Computed values

GaAs (F-43m) at 6.25% N occupancy of the As site (1.4×10²¹ N atoms per cm³), neutral dopants in a periodic supercell, undoped r2SCAN lattice parameters, without SOC by LAK on r2SCAN geometries (remark: not checked against measurements) => energy of the conduction valley at L relative to the band edge (undoped host) 0.276 eV
gas-phase reaction CH3CH2CH2N(CH3)CH3 → CH3CH2CH2 + N(CH3)2 by ωB97M(2)//PBE0-D3(BJ) (remark: not checked against measurements) => reaction enthalpy at 298 K 334.4 kJ/mol
trifluoroacetylacetone (enol) adsorbed on bare Ir(111), adsorbed without dissociation, 0.98/nm² by vdW-DF2 => shortest bond from adsorbate C to surface Ir 2.19 Å
HO₂⁻ oxidation of the germanium–hydrogen bond of GeH(GeH₃)₂-H, a cluster representing germanium, in aqueous medium, 1 further explicit water, etchant at 1 mol/L, one-step oxidation by ωB97M-V/SMD//B3LYP-D4 (remark: this method missed its lab check; probably too high, as this functional overestimates saddles with a long O-O bond; with so few waters the separated reactants lie too high, so the etchant seems too reactive) => electronic energy of the transition state relative to the separated reactants (Ge-O forms, H-O forms, Ge-H breaks and O-O breaks) 89.3 kJ/mol